{"compound": "CuFe3", "space_group": "Pm-3m", "method": "BEEF-vdW", "magnetic moment per atom [μB per atom]": 1.92}
{"compound": "AgCo4Ru5", "space_group": "P4/mmm", "system": "-2% [100] uniaxial strain", "method": "hybrid DFT (HSE06)", "remark": "doubtful", "magnetic moment per atom [μB per atom]": 1.67}
{"compound": "CsUCuSe3", "space_group": "Cmcm", "method": "SOGGA11", "magnetic moment per atom [μB per atom]": 0.33}
{"compound": "CrN4NbV2", "space_group": "Cmmm", "method": "hybrid DFT (HSE06)", "magnetic moment per atom [μB per atom]": 0.73}